{"compound": "beta-gallium(III) oxide", "system": "chlorine at the oxygen position neighboring iron at the gallium position (Cl_O–Fe_Ga), charge +1, spin 5/2, on the O site with 3 Ga at a mean 1.91 Å and the Ga site with 6 O at a mean 2.00 Å, about C1 symmetry, nucleus: O with 2 Ga at 1.84 to 1.95 Å and 1 Fe at 1.95 Å, 1.95 Å from the atom with the most spin", "method": "r2SCAN on HSE06 geometries", "quadrupole coupling eQVzz/h of ¹⁷O [MHz]": 4.24, "net spin on the atom (in its Voronoi cell) [electrons]": 0.168}
{"compound": "monoclinic zirconium dioxide", "space_group": "P2_1/c", "system": "magnesium at the zirconium position neighboring titanium at the zirconium position (Mg_Zr–Ti_Zr), charge -1, spin 1/2, about C1 symmetry, nucleus: O with 3 Zr at 2.03 to 2.18 Å, 2.93 Å from the atom with the most spin", "method": "r2SCAN on HSE06 geometries", "remark": "this charge is never the stable one", "quadrupole coupling eQVzz/h of ¹⁷O [MHz]": -0.92, "net spin on the atom (in its Voronoi cell) [electrons]": 0.029}